Calculations on Sn3GeO8 (Immm) with DFT-PBEsol yield a mean distance from Ge to its 6 nearest neighbours of 1.937 Å.
Calculations on HfGeO₄ (#13) with DFT-PBEsol yield a mean distance from Ge to its 6 nearest neighbours of 1.926 Å.
With DFT (LDA), we obtain for Sn₂SiGeO₈ (#71) a mean distance from Ge to its 6 nearest neighbours of 1.906 Å.
Calculations on Y₂Re₄SiGeC₂ (#38) with DFT-PBEsol yield a mean distance from Ge to its 6 nearest neighbours of 2.515 Å.